hexagonal InGaScP3 (P63mc, No. 186) | PBEsol | computed band gap 0.9 eV
orthorhombic AgPS (Pnma, No. 62), (001) plane strained biaxially by -2.4% | r2SCAN | computed band gap 0.4 eV